When the (11-20) face of BaPdZn2 [R3m] (6.6 Å film) is calculated with r2SCAN+SOC (remark: doubtful: it includes the strain energy of another functional's geometry), the E_surf is 0.7 J/m^2.

When the (1 0 0) face of Zr3GeO [Cmcm] (7.0 Å film) is calculated with r2SCAN, the E_surf is 1.9 J/m^2.